Calculated properties

At the the study of adsorption in BEEF-vdW (on RPBE's structures) level, a (010)-oriented surface of orthorhombic Cu₁₂Ga₃Ge (Pmm2) (slab: large) shows a BEEF-vdW ensemble standard deviation of the COOH adsorption energy of 0.20 eV, a BEEF-vdW ensemble standard deviation of the HCOO adsorption energy of 0.25 eV and a BEEF-vdW ensemble standard deviation of E_ads(COOH) − E_ads(HCOO) of 0.16 eV.

At the the study of adsorption in BEEF-vdW (on RPBE's structures) level, a (0001)-oriented surface of rhombohedral CuGeSbSe (R3m) shows a BEEF-vdW ensemble standard deviation of the COOH adsorption energy of 0.22 eV, a BEEF-vdW ensemble standard deviation of E_ads(COOH) − E_ads(HCOO) of 0.11 eV and a BEEF-vdW ensemble standard deviation of the HCOO adsorption energy of 0.26 eV.

According to the study of adsorption in BEEF-vdW (on RPBE's structures), a (110)-oriented surface of monoclinic Au₂CdIn (Pm) has a BEEF-vdW ensemble standard deviation of the COOH adsorption energy of 0.22 eV, a BEEF-vdW ensemble standard deviation of E_ads(COOH) − E_ads(HCOO) of 0.29 eV and a BEEF-vdW ensemble standard deviation of the HCOO adsorption energy of 0.25 eV.